{"compound": "Si (silicon)", "space_group": "Fd-3m", "system": "Sn solute atom at an Si lattice site, coherent TB on (111),, defect charge of 0", "method": "r2SCAN (VASP)", "remark": "not checked against measurements", "ΔE_seg (site adjacent to the fault plane, nearest position, negative = segregation favored) [eV]": -0.055}
{"compound": "substoichiometric polar Pca2_1 Hf0.75Zr0.25O2 with uncompensated oxygen vacancies occupying 1.56% of the O sublattice", "system": "0 GPa, one Hf24Zr8O63 quasirandom supercell, lowest of the unconstrained ferroelectric switching paths found, 32 formula units", "method": "LDA", "remark": "not checked against measurements; a path that begins at a vacancy wasn't tried", "polarisation switching barrier [meV per formula unit]": 55.5}